Calculations on KRbPd3Te4 (space group Fdd2, orthorhombic) with PBE yield an electron effective mass m* of 0.52 m_0.